LDA+U run on V4SnO2Se (P-6m2, #187) finished: N(E) within ~0.2 eV of E_F = 0.471 states/eV per atom